{"formula": "SnS (stannous sulfide)", "case": "two-dimensional crystal, in-plane ε_xx = ε_yy = +0.75%", "xc": "DFT (PBEsol)", "average nearest-neighbor distance [Å]": 2.556, "thickness excluding van der Waals radii [Å]": 2.809, "shortest S–X distance (X in the first shell) [Å]": 2.556, "longest S bond length in the first coordination shell [Å]": 3.053}
{"formula": "SnYSbS4", "sg": "I-4m2", "case": "on the lattice of SnBiSbS4", "xc": "DFT (PBE)", "average nearest-neighbor distance [Å]": 2.745, "average nearest-neighbor distance at the 6-coordinate Y site [Å]": 2.800}